Calculated properties

NbS2Cl2 (#12) by r2SCAN+rVV10 → density-of-states mass md* for holes 4.1 m_0, hole effective density of states (Nv) at 300 K 2.1e+20 cm^-3, energy separation ΔE to the next valence band 0.89 eV
YPTeS3 (P-1) by r2SCAN+rVV10 → density-of-states mass md* for holes 3.7 m_0, hole effective density of states (Nv) at 300 K 1.8e+20 cm^-3, energy separation ΔE to the next valence band 0.69 eV
ZrSe3 (P21/m) by r2SCAN+rVV10 → density-of-states mass md* for holes 1.6 m_0, hole effective density of states (Nv) at 300 K 5.1e+19 cm^-3, energy separation ΔE to the next valence band 0.02 eV
AlAuS2 (#72) by r2SCAN+rVV10 → density-of-states mass md* for holes 0.40 m_0, hole effective density of states (Nv) at 300 K 6.5e+18 cm^-3, energy separation ΔE to the next valence band 2.23 eV
GaAuI2Br2 (#1) by r2SCAN+rVV10 → density-of-states mass md* for holes 1.6 m_0, hole effective density of states (Nv) at 300 K 5.1e+19 cm^-3, energy separation ΔE to the next valence band 0.23 eV
HgPF6I (#1) by r2SCAN+rVV10 → density-of-states mass md* for holes 7.2 m_0, hole effective density of states (Nv) at 300 K 4.9e+20 cm^-3, energy separation ΔE to the next valence band 0.56 eV
C18H16CoN6O2S2 (P-1) by r2SCAN+rVV10 → density-of-states mass md* for holes 7.6 m_0, hole effective density of states (Nv) at 300 K 5.2e+20 cm^-3, VB1–VB2 splitting in the spin channel of the VBM 0.12 eV, ΔE to VB top of opposite spin 0.43 eV
Sb2O5C (#8) by r2SCAN+rVV10 → density-of-states mass md* for holes 2.7 m_0, hole effective density of states (Nv) at 300 K 1.1e+20 cm^-3, energy separation ΔE to the next valence band 0.87 eV
RhBrCl2 (#12) by r2SCAN+rVV10 → density-of-states mass md* for holes 1.8 m_0, hole effective density of states (Nv) at 300 K 5.8e+19 cm^-3, energy separation ΔE to the next valence band 0.30 eV
Zn2I3Br (#25) by r2SCAN+rVV10 → density-of-states mass md* for holes 4.6 m_0, hole effective density of states (Nv) at 300 K 2.5e+20 cm^-3, energy separation ΔE to the next valence band 0.08 eV
PtN2Se2 (#12) by r2SCAN+rVV10 → density-of-states mass md* for holes 11 m_0, hole effective density of states (Nv) at 300 K 9.7e+20 cm^-3, energy separation ΔE to the next valence band 0.01 eV
C14H10Cl2Cu2N4 (P21/c) by r2SCAN+rVV10 → density-of-states mass md* for holes 27 m_0, hole effective density of states (Nv) at 300 K 3.4e+21 cm^-3, energy separation ΔE to the next valence band 0.00 eV